{"compound": "half-Heusler ZrRhBi", "system": "gap: HSE06, wavelength: 589, thickness: 500", "method": "PBE with spin-orbit coupling, by independent particles and with the shift to HSE06's gap, where absorption reaches 1 per μm", "remark": "by direct transitions alone, 0.51 eV above the indirect gap", "photon energy at which absorption reaches 1 per μm with spin-orbit coupling [eV]": 1.79}
{"compound": "CsRbO", "space_group": "C2/m", "system": "gap: HSE06, wavelength: 589, thickness: 500", "method": "r2SCAN with spin-orbit coupling, by independent particles and with the shift to HSE06's gap, where absorption reaches 1 per μm", "remark": "0.55 eV above the gap", "photon energy at which absorption reaches 1 per μm with spin-orbit coupling [eV]": 2.64}
{"compound": "MgInGaTe4", "space_group": "I-4", "system": "gap: HSE06, wavelength: 589, thickness: 500", "method": "PBE with spin-orbit coupling, by independent particles and with the shift to HSE06's gap, where absorption reaches 1 per μm", "photon energy at which absorption reaches 1 per μm with spin-orbit coupling [eV]": 2.05}
{"compound": "Tl2PdCl4", "space_group": "P4/mmm", "system": "gap: HSE06, wavelength: 1550, thickness: 500", "method": "PBE with spin-orbit coupling, by independent particles and with the shift to HSE06's gap, where absorption reaches 1 per μm", "remark": "by direct transitions alone, 1.92 eV above the indirect gap", "photon energy at which absorption reaches 1 per μm with spin-orbit coupling [eV]": 3.77}